| crystal | space group | system | method | calculated minimum direct band gap [eV] | lab value |
|---|---|---|---|---|---|
| trigonal HfSiC2 | P3m1, No. 156 | +1% strain applied along the [0001] axis | r2SCAN | 1.531 | - |
| monoclinic NbTlO4 | P2/c, No. 13 | - | WC | 2.267 | - |
| monoclinic HfCaNa2Te4 | P2/m, No. 10 | - | revTPSS | 0.312 | - |
| tetragonal ZnScAsO | P4/nmm, No. 129 | - | HSE06 | 1.749 | - |
| rhombohedral platinum diselenide | R-3m, No. 166 | 0.5 GPa | HSE06+D3(BJ) | 1.190 | - |
| cubic ZnMg3O4 | Pm-3m, No. 221 | -3% strain applied along the [111] axis | GW (G0W0@r²SCAN) | 5.981 | - |
| stannite CuZn2InS4 | I-42m | - | HSE06 | 2.069 | - |
| orthorhombic MgCa2PAs | Cmc2_1, No. 36 | under biaxial strain of +1.6% in the (010) plane | DD-PBE0 | 2.248 | - |
| triclinic AlInCu2S3Se | P1, No. 1 | - | PBEsol0+SOC | 2.615 | - |
| rhombohedral In2ScRbI6 | R3, No. 146 | - | HSE06 | 2.611 | - |
| orthorhombic AuKNaAs | Ama2, No. 40 | - | optB88-vdW | 0.998 | - |
| InAl2N3 | I-4m2 | -1.5% uniaxial strain along [110] | DD-r²SCANH | 3.415 | - |
| rhombohedral KCsH2 | R3m, No. 160 | - | DD-RSH-CAM | 5.242 | - |
| hexagonal ScYCO | P6_3mc, No. 186 | lattice parameters set to YAlCO values | HSE06 | 2.519 | - |
| hexagonal LiCsSe | P-6m2, No. 187 | lattice parameters set to CsLiS values | r²SCAN+D3(BJ) | 2.686 | - |
| monoclinic MoCa3O6 | C2/m, No. 12 | - | HSE06 | 3.804 | - |
| tetragonal MgCa2F6 | I4/mmm, No. 139 | - | OFR2 | 6.721 | - |
| orthorhombic Mg2BaO3 | Immm, No. 71 | 4 GPa | LDA | 3.434 | - |
| tetragonal selenium dioxide | P4_2/mbc, No. 135 | - | mBJ | 5.042 | - |
| rhombohedral Zn2BeMgTe4 | R3m, No. 160 | - | HISS | 3.034 | - |
| orthorhombic Sn3Pt4Ti4Si | Pmm2, No. 25 | - | HSE06 | 1.372 | - |
| sphalerite-type cadmium selenide | - | -1% strain applied along the [110] axis | M08-HX | 3.728 | unstrained CdSe (zincblende, F-43m): band gap = 1.7 eV (300 K) |
| orthorhombic BaSi6N8O | Imm2, No. 44 | under biaxial strain of -3.6% in the (001) plane | HSE06 | 5.816 | - |
| monoclinic Li2Rb2SiO4 | C2/m, No. 12 | - | HSE06 | 5.626 | - |
| rhombohedral C5N4 | R3c, No. 161 | - | HSE06+D3(BJ) | 7.491 | - |
| tetragonal Ga2InScN4 | I-4, No. 82 | lattice parameters set to YInGa2N4 values | HSE06 | 2.785 | - |
| tetragonal ZnHg2Cd2S5 | I-4m2, No. 119 | under biaxial strain of -1.5% in the (001) plane | TASK | 1.643 | - |
| Sc2InAlN4 | R-3m | -1% uniaxial strain along [0001] | HSE06 | 3.484 | - |
| B3N2P | Imm2 | -1% biaxial strain in the (100) plane | HSE12s | 1.695 | - |
| cubic TaAlPb2O6 | Fm-3m, No. 225 | under biaxial strain of -2% in the (001) plane | OFR2 | 2.595 | - |
| tetragonal HgMgTe2 | I-42d, No. 122 | 3 GPa | DD-RSH-CAM | 2.026 | - |
| monoclinic CdSn2O2Cl2 | C2/m, No. 12 | - | HSE06 | 3.125 | - |